Simulation summary

monoclinic Na5Cu3Ti4O12 in C2/m, window: 50 140 by r2SCAN+U (remark: with a line 92% as strong at 109 cm⁻¹) => strongest IR peak position (50–140 cm⁻¹) 103 1/cm